Task: estimate the PET-OMAD-S (machine-learned potential) result for Sc3PbS4 (Pm-3m) (remark: doubtful: the cell and its end members may not have kept one structure).
Answer: energy of mixing from ScS and PbS in the Fm-3m structure 219.8 meV/atom